Computed values

Task: estimate the r2SCAN+rVV10 shifted to the HSE06 gap result for Cs2Au2SeS (space group Amm2).
Answer: direct absorption onset at α = 1 μm⁻¹ 2.99 eV, calculated excess of the optical onset over the energy gap 0.33 eV, direct absorption onset at α = 10 μm⁻¹ 3.80 eV, α_direct at λ = 589 nm 0.00 per μm and photovoltaic efficiency limit of a 0.5 μm film from direct optical transitions 4.0 %

Task: estimate the r2SCAN+rVV10 shifted to the HSE06 gap result for C22H28I2N4Ni (space group P-1).
Answer: direct absorption onset at α = 1 μm⁻¹ 4.69 eV, calculated excess of the optical onset over the energy gap 0.71 eV, direct absorption onset at α = 10 μm⁻¹ 5.13 eV, α_direct at λ = 589 nm 0.00 per μm and photovoltaic efficiency limit of a 0.5 μm film from direct optical transitions 0.0 %

Task: estimate the r2SCAN+U shifted to the HSE06 gap result for K3CoF6 (space group C2/m).
Answer: direct absorption onset at α = 1 μm⁻¹ 5.23 eV, calculated excess of the optical onset over the energy gap 1.05 eV, direct absorption onset at α = 10 μm⁻¹ 5.45 eV, α_direct at λ = 589 nm 0.00 per μm and photovoltaic efficiency limit of a 0.5 μm film from direct optical transitions 0.0 %

Q: What does r2SCAN shifted to the HSE06 gap give for YAgMo2O8 (space group P-1)?
A: The direct absorption onset at α = 1 μm⁻¹ is 3.39 eV, the calculated excess of the optical onset over the energy gap is 0.30 eV, the direct absorption onset at α = 10 μm⁻¹ is 3.80 eV, the α_direct at λ = 589 nm is 0.00 per μm and the photovoltaic efficiency limit of a 0.5 μm film from direct optical transitions is 1.5 %.

Task: estimate the r2SCAN shifted to the HSE06 gap result for SrHfSi3O9 (space group P-6c2).
Answer: direct absorption onset at α = 1 μm⁻¹ 7.19 eV, calculated excess of the optical onset over the energy gap 0.64 eV, direct absorption onset at α = 10 μm⁻¹ 7.81 eV, α_direct at λ = 589 nm 0.00 per μm and photovoltaic efficiency limit of a 0.5 μm film from direct optical transitions 0.0 %

Task: estimate the r2SCAN shifted to the HSE06 gap result for Rb3H3As2O8 (space group P1).
Answer: direct absorption onset at α = 1 μm⁻¹ 6.42 eV, calculated excess of the optical onset over the energy gap 0.63 eV, direct absorption onset at α = 10 μm⁻¹ 7.01 eV, α_direct at λ = 589 nm 0.00 per μm and photovoltaic efficiency limit of a 0.5 μm film from direct optical transitions 0.0 %

Task: estimate the r2SCAN shifted to the HSE06 gap + SOC result for PbUO4 (space group Pbcm).
Answer: direct absorption onset at α = 1 μm⁻¹ 3.38 eV, calculated excess of the optical onset over the energy gap 0.55 eV, direct absorption onset at α = 10 μm⁻¹ 4.19 eV, α_direct at λ = 589 nm 0.00 per μm and photovoltaic efficiency limit of a 0.5 μm film from direct optical transitions 2.2 %

Q: What does r2SCAN+rVV10 shifted to the HSE06 gap give for PN4H8Cl (space group Pbcn)?
A: The direct absorption onset at α = 1 μm⁻¹ is 7.05 eV, the calculated excess of the optical onset over the energy gap is 0.54 eV, the direct absorption onset at α = 10 μm⁻¹ is 7.81 eV, the α_direct at λ = 589 nm is 0.00 per μm and the photovoltaic efficiency limit of a 0.5 μm film from direct optical transitions is 0.0 %.

Task: estimate the r2SCAN+rVV10 shifted to the HSE06 gap result for C18H12N2O4 (space group P-1).
Answer: direct absorption onset at α = 1 μm⁻¹ 4.48 eV, calculated excess of the optical onset over the energy gap 0.24 eV, direct absorption onset at α = 10 μm⁻¹ 4.65 eV, α_direct at λ = 589 nm 0.00 per μm and photovoltaic efficiency limit of a 0.5 μm film from direct optical transitions 0.0 %

Q: What does r2SCAN shifted to the HSE06 gap give for RbBiF6 (space group R-3)?
A: The direct absorption onset at α = 1 μm⁻¹ is 5.53 eV, the calculated excess of the optical onset over the energy gap is 0.20 eV, the direct absorption onset at α = 10 μm⁻¹ is 5.76 eV, the α_direct at λ = 589 nm is 0.00 per μm and the photovoltaic efficiency limit of a 0.5 μm film from direct optical transitions is 0.0 %.

Q: What does r2SCAN+rVV10 shifted to the HSE06 gap give for SrPbSiS4 (space group P2_1/m)?
A: The direct absorption onset at α = 1 μm⁻¹ is 3.55 eV, the calculated excess of the optical onset over the energy gap is 0.25 eV, the direct absorption onset at α = 10 μm⁻¹ is 3.99 eV, the α_direct at λ = 589 nm is 0.00 per μm and the photovoltaic efficiency limit of a 0.5 μm film from direct optical transitions is 1.0 %.

Task: estimate the r2SCAN+rVV10 shifted to the HSE06 gap result for K4CeY3S8 (space group R-3m).
Answer: direct absorption onset at α = 1 μm⁻¹ 3.16 eV, calculated excess of the optical onset over the energy gap 0.32 eV, direct absorption onset at α = 10 μm⁻¹ 5.51 eV, α_direct at λ = 589 nm 0.00 per μm and photovoltaic efficiency limit of a 0.5 μm film from direct optical transitions 2.7 %

Q: What does r2SCAN shifted to the HSE06 gap give for Bi3TiSbO9 (space group P2_1)?
A: The direct absorption onset at α = 1 μm⁻¹ is 4.45 eV, the calculated excess of the optical onset over the energy gap is 0.12 eV, the direct absorption onset at α = 10 μm⁻¹ is 4.56 eV, the α_direct at λ = 589 nm is 0.00 per μm and the photovoltaic efficiency limit of a 0.5 μm film from direct optical transitions is 0.0 %.

Task: estimate the r2SCAN+rVV10 shifted to the HSE06 gap result for LaHICl (space group P6_3mc).
Answer: direct absorption onset at α = 1 μm⁻¹ 4.59 eV, calculated excess of the optical onset over the energy gap 0.07 eV, direct absorption onset at α = 10 μm⁻¹ 4.83 eV, α_direct at λ = 589 nm 0.00 per μm and photovoltaic efficiency limit of a 0.5 μm film from direct optical transitions 0.0 %

Q: What does r2SCAN+U shifted to the HSE06 gap give for NaLaCoWO6 (space group P2_1)?
A: The direct absorption onset at α = 1 μm⁻¹ is 3.82 eV, the calculated excess of the optical onset over the energy gap is 0.21 eV, the direct absorption onset at α = 10 μm⁻¹ is 4.25 eV, the α_direct at λ = 589 nm is 0.00 per μm and the photovoltaic efficiency limit of a 0.5 μm film from direct optical transitions is 0.4 %.

Task: estimate the r2SCAN shifted to the HSE06 gap result for Am(OH)3 (space group P6_3/m).
Answer: direct absorption onset at α = 1 μm⁻¹ 3.33 eV, calculated excess of the optical onset over the energy gap 0.00 eV, direct absorption onset at α = 10 μm⁻¹ 3.36 eV, α_direct at λ = 589 nm 0.00 per μm and photovoltaic efficiency limit of a 0.5 μm film from direct optical transitions 1.7 %

Task: estimate the r2SCAN+rVV10 shifted to the HSE06 gap result for SrAl2Cl8 (space group I4_1/acd).
Answer: direct absorption onset at α = 1 μm⁻¹ 7.36 eV, calculated excess of the optical onset over the energy gap 0.28 eV, direct absorption onset at α = 10 μm⁻¹ 7.79 eV, α_direct at λ = 589 nm 0.00 per μm and photovoltaic efficiency limit of a 0.5 μm film from direct optical transitions 0.0 %

Q: What does r2SCAN+rVV10 shifted to the HSE06 gap give for NaIn2AlCl6 (space group P-3m1)?
A: The direct absorption onset at α = 1 μm⁻¹ is 4.54 eV, the calculated excess of the optical onset over the energy gap is 0.00 eV, the direct absorption onset at α = 10 μm⁻¹ is 4.59 eV, the α_direct at λ = 589 nm is 0.00 per μm and the photovoltaic efficiency limit of a 0.5 μm film from direct optical transitions is 0.0 %.

Task: estimate the r2SCAN shifted to the HSE06 gap result for Li3PuO4 (space group I4/mmm).
Answer: direct absorption onset at α = 1 μm⁻¹ 3.34 eV, calculated excess of the optical onset over the energy gap 0.55 eV, direct absorption onset at α = 10 μm⁻¹ 3.55 eV, α_direct at λ = 589 nm 0.00 per μm and photovoltaic efficiency limit of a 0.5 μm film from direct optical transitions 1.5 %

Task: estimate the r2SCAN+rVV10 shifted to the HSE06 gap result for Rb2HgBe2Br6 (space group P-1).
Answer: direct absorption onset at α = 1 μm⁻¹ 5.13 eV, calculated excess of the optical onset over the energy gap 0.14 eV, direct absorption onset at α = 10 μm⁻¹ 5.15 eV, α_direct at λ = 589 nm 0.00 per μm and photovoltaic efficiency limit of a 0.5 μm film from direct optical transitions 0.0 %

Q: What does r2SCAN shifted to the HSE06 gap + SOC give for C12H19BiN2O4S (space group Pc)?
A: The direct absorption onset at α = 1 μm⁻¹ is 4.82 eV, the calculated excess of the optical onset over the energy gap is 0.06 eV, the direct absorption onset at α = 10 μm⁻¹ is 4.85 eV, the α_direct at λ = 589 nm is 0.00 per μm and the photovoltaic efficiency limit of a 0.5 μm film from direct optical transitions is 0.0 %.

Task: estimate the r2SCAN+rVV10 shifted to the HSE06 gap result for BiCdO2I (space group P21/m).
Answer: direct absorption onset at α = 1 μm⁻¹ 3.43 eV, calculated excess of the optical onset over the energy gap 0.33 eV, direct absorption onset at α = 10 μm⁻¹ 3.77 eV, α_direct at λ = 589 nm 0.00 per μm and photovoltaic efficiency limit of a 0.5 μm film from direct optical transitions 1.4 %

Q: What does r2SCAN shifted to the HSE06 gap give for Rb3Ca2CdF9 (space group P-3m1)?
A: The direct absorption onset at α = 1 μm⁻¹ is 8.22 eV, the calculated excess of the optical onset over the energy gap is 0.71 eV, the direct absorption onset at α = 10 μm⁻¹ is 8.68 eV, the α_direct at λ = 589 nm is 0.00 per μm and the photovoltaic efficiency limit of a 0.5 μm film from direct optical transitions is 0.0 %.

Task: estimate the r2SCAN shifted to the HSE06 gap result for LuCm(PO4)2 (space group I-4m2).
Answer: direct absorption onset at α = 1 μm⁻¹ 7.40 eV, calculated excess of the optical onset over the energy gap 0.37 eV, direct absorption onset at α = 10 μm⁻¹ 7.56 eV, α_direct at λ = 589 nm 0.00 per μm and photovoltaic efficiency limit of a 0.5 μm film from direct optical transitions 0.0 %

Q: What does r2SCAN shifted to the HSE06 gap give for Ca2B2O5 (space group P2_1/c)?
A: The direct absorption onset at α = 1 μm⁻¹ is 7.36 eV, the calculated excess of the optical onset over the energy gap is 0.75 eV, the direct absorption onset at α = 10 μm⁻¹ is 8.06 eV, the α_direct at λ = 589 nm is 0.00 per μm and the photovoltaic efficiency limit of a 0.5 μm film from direct optical transitions is 0.0 %.

Q: What does r2SCAN shifted to the HSE06 gap + SOC give for KTlB2Cl8 (space group R-3)?
A: The direct absorption onset at α = 1 μm⁻¹ is 5.96 eV, the calculated excess of the optical onset over the energy gap is 0.06 eV, the direct absorption onset at α = 10 μm⁻¹ is 5.98 eV, the α_direct at λ = 589 nm is 0.00 per μm and the photovoltaic efficiency limit of a 0.5 μm film from direct optical transitions is 0.0 %.

Q: What does r2SCAN shifted to the HSE06 gap give for Rb3TlO3 (space group C2/m)?
A: The direct absorption onset at α = 1 μm⁻¹ is 2.78 eV, the calculated excess of the optical onset over the energy gap is 0.04 eV, the direct absorption onset at α = 10 μm⁻¹ is 3.26 eV, the α_direct at λ = 589 nm is 0.00 per μm and the photovoltaic efficiency limit of a 0.5 μm film from direct optical transitions is 7.3 %.

Task: estimate the r2SCAN+U shifted to the HSE06 gap result for MgNiGe2O6 (space group C2/c).
Answer: direct absorption onset at α = 1 μm⁻¹ 4.64 eV, calculated excess of the optical onset over the energy gap 0.55 eV, direct absorption onset at α = 10 μm⁻¹ 5.47 eV, α_direct at λ = 589 nm 0.00 per μm and photovoltaic efficiency limit of a 0.5 μm film from direct optical transitions 0.0 %

Task: estimate the r2SCAN shifted to the HSE06 gap result for Tl2TiBr2F4 (space group I4/mmm).
Answer: direct absorption onset at α = 1 μm⁻¹ 3.50 eV, calculated excess of the optical onset over the energy gap 0.23 eV, direct absorption onset at α = 10 μm⁻¹ 3.87 eV, α_direct at λ = 589 nm 0.00 per μm and photovoltaic efficiency limit of a 0.5 μm film from direct optical transitions 1.3 %

Q: What does r2SCAN shifted to the HSE06 gap give for Bi2Ge3O9 (space group P6_3/m)?
A: The direct absorption onset at α = 1 μm⁻¹ is 5.18 eV, the calculated excess of the optical onset over the energy gap is 0.65 eV, the direct absorption onset at α = 10 μm⁻¹ is 5.67 eV, the α_direct at λ = 589 nm is 0.00 per μm and the photovoltaic efficiency limit of a 0.5 μm film from direct optical transitions is 0.0 %.

Task: estimate the r2SCAN+rVV10 shifted to the HSE06 gap result for C11H4F3NS (space group P-1).
Answer: direct absorption onset at α = 1 μm⁻¹ 4.31 eV, calculated excess of the optical onset over the energy gap 0.10 eV, direct absorption onset at α = 10 μm⁻¹ 4.32 eV, α_direct at λ = 589 nm 0.00 per μm and photovoltaic efficiency limit of a 0.5 μm film from direct optical transitions 0.0 %

Task: estimate the r2SCAN+rVV10 shifted to the HSE06 gap result for C11H11N5O4 (space group P-1).
Answer: direct absorption onset at α = 1 μm⁻¹ 3.49 eV, calculated excess of the optical onset over the energy gap 0.01 eV, direct absorption onset at α = 10 μm⁻¹ 3.50 eV, α_direct at λ = 589 nm 0.00 per μm and photovoltaic efficiency limit of a 0.5 μm film from direct optical transitions 1.3 %